Calculated properties

According to HSE06, Sn(Al) (site 5 of 6) in monoclinic Al₃P₂As [Pm, No. 6] (1/12 substitution) has a calculated maximum bandgap in the neighbourhood of the Fermi energy of 1.892 eV and a calculated HOMO-LUMO energy gap ΔE_HL of 0.000 eV.

At the DD-r2SCANH level, a neutral Sc vacancy in Y4Sc2O9 [C2/m] (30-atom cell) (remark: doubtful) shows a calculated maximum bandgap in the neighbourhood of the Fermi energy of 3.304 eV.

At the HSE06 level, Te(S) (site 4 of 7) in trigonal Mg₂Zn₆S₇Se [P3m1, No. 156] (1/21 substitution) shows a calculated maximum bandgap in the neighbourhood of the Fermi energy of 2.756 eV and a calculated HOMO-LUMO energy gap ΔE_HL of 2.756 eV.

According to mBJ, As(Mo) in tetragonal strontium molybdate(VI) (1/4 substitution) has a calculated maximum bandgap in the neighbourhood of the Fermi energy of 3.563 eV and a calculated HOMO-LUMO energy gap ΔE_HL of 0.314 eV.

According to BEEF-vdW, rhombohedral CsRbSn₂O₃ [R-3m, No. 166] has a calculated maximum bandgap in the neighbourhood of the Fermi energy of 1.244 eV and a calculated HOMO-LUMO energy gap ΔE_HL of 1.244 eV.

According to r2SCANh, rhombohedral Cu₃VS₃Se [R3m, No. 160] has a calculated maximum bandgap in the neighbourhood of the Fermi energy of 1.762 eV and a calculated HOMO-LUMO energy gap ΔE_HL of 1.762 eV.

At the HSE06 level, As(O) in cubic Sr₂CoNbO₆ [Fm-3m, No. 225] (1/24 substitution) (remark: doubtful) shows a calculated maximum bandgap in the neighbourhood of the Fermi energy of 0.742 eV.

At the HSE06+D3 level, V(P)[0] (next to 4 B) in triclinic Al₃B₅N₅P₃ [P1, No. 1] (32-atom supercell) shows a calculated maximum bandgap in the neighbourhood of the Fermi energy of 1.030 eV, a calculated HOMO-LUMO energy gap ΔE_HL of 0.983 eV, a cell spin magnetic moment of 1 μB and a largest local magnetic moment (spin contribution) of 0.273 μB.

According to rVV10, Br(I) in tetragonal strontium hydride iodide [P4/nmm, No. 129] (12.5% Br substitution) has a calculated maximum bandgap in the neighbourhood of the Fermi energy of 3.103 eV and a calculated HOMO-LUMO energy gap ΔE_HL of 3.103 eV.

According to LDA, rhombohedral Pb₄SSeTe₂ [R-3m, No. 166] has a calculated maximum bandgap in the neighbourhood of the Fermi energy of 0.281 eV and a calculated HOMO-LUMO energy gap ΔE_HL of 0.281 eV.

At the r2SCANh level, F substituting for O (site 2 of 2) in Mg5VO6 [C2/m] (1 in 18) shows a calculated maximum bandgap in the neighbourhood of the Fermi energy of 1.122 eV, a calculated HOMO-LUMO energy gap ΔE_HL of 1.122 eV, a cell spin magnetic moment of 10 μB and a largest local magnetic moment (spin contribution) of 2.646 μB.

According to DSH, Ca(La) in orthorhombic lanthanum yttriate [Imma, No. 74] (1/6 substitution) (remark: doubtful) has a calculated maximum bandgap in the neighbourhood of the Fermi energy of 3.066 eV.